Simulation summary

1. CsAlS2 (C2/c): PBEsol transverse elastic wave velocity in the polycrystal 1.662 km/s, θD^el 177.4 K
2. TaCu (P2_1/m): r²SCAN transverse elastic wave velocity in the polycrystal 1.983 km/s, θD^el 271.1 K
3. CoAuInSb (P-1): PET-OMat-S (machine-learned potential) transverse elastic wave velocity in the polycrystal 1.659 km/s, θD^el 203.9 K
4. RbNaRhF6 (P312): PBEsol transverse elastic wave velocity in the polycrystal 1.651 km/s, θD^el 209.4 K
5. Mg2Cd2S3Se (R3m): PBEsol transverse elastic wave velocity in the polycrystal 2.123 km/s, θD^el 245.1 K
6. Zr4FeIr3 (I4/mmm): PBEsol transverse elastic wave velocity in the polycrystal 1.865 km/s, θD^el 244.0 K
7. Sn2SiSe3S (Cc): MACE-MPA-0 (machine-learned potential) transverse elastic wave velocity in the polycrystal 1.234 km/s, θD^el 131.0 K
8. Ga2TaSbO8 (Cmmm): PBEsol transverse elastic wave velocity in the polycrystal 3.718 km/s, θD^el 556.7 K
9. Ag3ClI2 (Imm2): r²SCAN transverse elastic wave velocity in the polycrystal 0.851 km/s, θD^el 90.54 K
10. BaSrAu2Sn (Imm2), Imm2 order with 47% unlike pairs: PET-MAD-S 1.6 (machine-learned potential) transverse elastic wave velocity in the polycrystal 1.448 km/s, θD^el 157.6 K
11. TiMoCo (Imm2): r²SCAN transverse elastic wave velocity in the polycrystal 2.836 km/s, θD^el 395.5 K
12. VNi5As (P4/mmm): LDA transverse elastic wave velocity in the polycrystal 2.747 km/s, θD^el 408.5 K
13. Ga2Al4AsP5 (P3m1): GAM transverse elastic wave velocity in the polycrystal 4.094 km/s, θD^el 488.2 K
14. Cd3Hg2S5 (Imm2): BEEF-vdW transverse elastic wave velocity in the polycrystal 1.593 km/s, θD^el 178.0 K
15. Tl2PdF3Cl (Amm2): r²SCAN transverse elastic wave velocity in the polycrystal 1.156 km/s, θD^el 138.3 K
16. AlGaS2Te (P4_3): PET-MAD-S 1.6 (machine-learned potential) transverse elastic wave velocity in the polycrystal 2.504 km/s, θD^el 278.5 K
17. HfSiGe2O8 (C2/m): r²SCAN transverse elastic wave velocity in the polycrystal 4.590 km/s, θD^el 713.8 K
18. Ta7Co (I4/mmm): PBEsol transverse elastic wave velocity in the polycrystal 2.134 km/s, θD^el 279.2 K
19. NbCo4Ge3 (I4/mmm): r²SCAN (remark: doubtful: it relaxed to a cell whose proportions differ from the given one's by over 8%) transverse elastic wave velocity in the polycrystal 2.297 km/s, θD^el 331.0 K
20. Fe3Pt4Cu (P4/mmm): r²SCAN transverse elastic wave velocity in the polycrystal 2.313 km/s, θD^el 322.1 K
21. Ag2Zn2AlGaS6 (P1): r²SCAN transverse elastic wave velocity in the polycrystal 2.478 km/s, θD^el 301.2 K
22. Ru3Pt (Imm2): PBEsol transverse elastic wave velocity in the polycrystal 3.215 km/s, θD^el 446.3 K
23. TiNi5 (P6_3/mmc): PBEsol transverse elastic wave velocity in the polycrystal 3.066 km/s, θD^el 455.9 K
24. GdSc2ZnN (P4/mmm): r²SCAN transverse elastic wave velocity in the polycrystal 3.344 km/s, θD^el 415.4 K
25. Fe9Al2Ga (C2/m), C2/m atomic arrangement: MACE-MPA-0 (machine-learned potential) transverse elastic wave velocity in the polycrystal 3.068 km/s, θD^el 445.3 K
26. InGa2Al3P6 (R3): PBEsol transverse elastic wave velocity in the polycrystal 3.590 km/s, θD^el 430.8 K
27. AlAsO4 (C2221): PBEsol transverse elastic wave velocity in the polycrystal 2.747 km/s, θD^el 355.0 K
28. V5MnCo4 (P4/mmm): PBEsol transverse elastic wave velocity in the polycrystal 3.223 km/s, θD^el 476.1 K
29. Fe2Sn (P-3m1): HSE06 transverse elastic wave velocity in the polycrystal 2.135 km/s, θD^el 284.8 K
30. ZrTiCo2 (P4/mmm), ordered, space group P4/mmm, 67% unlike pairs: EAM (force field) transverse elastic wave velocity in the polycrystal 2.328 km/s, θD^el 316.5 K
31. ScYSe3 (P21/m): PBEsol transverse elastic wave velocity in the polycrystal 2.160 km/s, θD^el 241.8 K
32. CaCoPdGe2 (I-4m2): PBEsol transverse elastic wave velocity in the polycrystal 2.560 km/s, θD^el 330.9 K